We ran r2SCAN+rVV10//rev-vdW-DF2 on CH3NC(CH3)NCH2 adsorbed on Ni/Si-terminated NiSi(111) (remark: the same calculation in rev-vdW-DF2 missed its lab check) and found that its adsorption energy (negative if bound) is -3.65 eV and its formation energy (against CH4(g), NH3(g) and H2(g)) is 3.27 eV. We ran DFT (r2SCAN) on an O atom (bonded to 2 In, 1 Ga and 1 Zn; 3.72 Å from the defect) at an O vacancy (charge +2; the missing O was bonded to 1 In and 3 Zn; nearest metals Zn at 2.2 Å, In at 2.2 Å, Zn at 2.4 Å, Zn at 2.5 Å and Zn at 3.3 Å) in amorphous InGaZnO4 (remark: not checked against measurements; a learned potential made the glass; without the cell's charged background, about 0.2 eV higher per unit of positive charge; with the core hole its sign may differ) and found that its initial-state O 1s binding-energy shift (relative to its element's mean in the defect-free film) is 0.56 eV and its initial-state O 1s binding-energy shift (relative to the same atom without the defect) is 0.16 eV.